{"formula": "PtSeTe", "sg": "P3m1", "case": "neutral Te-on-Pt antisite (site 5 of 5), 45-atom cell", "xc": "rVV10", "density of states within about 0.4 eV of the Fermi level [states/eV per atom]": 0.382}
{"formula": "rhombohedral Po₃Bi₂", "sg": "R-3m", "case": "two-dimensional (2D) nanosheet, 3-layer slab", "xc": "PET-MAD-S 1.6+D3(BJ) (machine-learned potential)", "cleavage energy [J/m²]": 0.54}
{"formula": "BaMg4GeSi2", "sg": "P4/mmm", "case": "neutral Mg-on-Ge antisite, 32-atom cell", "xc": "DFT (r2SCAN)", "mean outward shift of the defect site's first shell of neighbours [Å]": 0.060, "largest shift of a host atom [Å]": 0.082}
{"formula": "orthorhombic W₂TaB₄", "sg": "Immm", "xc": "DFT (PBEsol)", "remark": "without LO-TO splitting", "highest zone-center phonon [cm⁻¹]": 754}
{"formula": "5H-AlCaSi", "case": "substitutional Cd on the Ca site (site 3 of 3), 1-in-15 replacement", "xc": "DFT (r2SCAN)", "remark": "doubtful", "substitution energy [eV]": 2.47}
{"formula": "MnCoSe2", "sg": "P-4m2", "xc": "rVV10", "remark": "doubtful", "elastic constant C12 [GPa]": 26.58, "elastic constant C13 [GPa]": 16.54, "elastic constant C33 [GPa]": 36.37, "elastic constant C44 [GPa]": 10.99, "largest spin moment on one atom [μB]": 2.606, "Poisson's ratio (Hill average)": 0.254}
{"formula": "FeRhSe2", "sg": "P-4m2", "xc": "DFT (LDA)", "density of states within about 0.2 eV of the Fermi level [states/eV per atom]": 0.441, "mean Fermi velocity [10⁵ m/s]": 4.006}
{"formula": "(11-20) hexagonal ordered HfAs₀.₅P₀.₅ surface", "sg": "P6₃/mmc", "case": "9.2-Å-thick slab", "xc": "PET-MAD-S 1.6 (machine-learned potential)", "surface energy [J/m²]": 1.86}